First-principles data

Task: estimate the a dielectric-dependent hybrid with spin–orbit coupling result for β-Al0.75In0.25GaO3/β-AlGaO3, coherently strained to (010)-oriented β-Al0.75In0.25GaO3.
Answer: electron barrier from the first layer into the second 0.562 eV, computed first layer's gap 5.548 eV and computed second layer's gap 6.134 eV

Q: What does HSE06 with spin–orbit coupling give for GaSb/InAs0.0625P0.4375Sb0.5 on GaSb(001)?
A: The electron barrier from the first layer into the second is -0.409 eV, the hole barrier from the first layer into the second is 0.244 eV, the computed first layer's gap is 0.589 eV and the computed second layer's gap is 0.425 eV.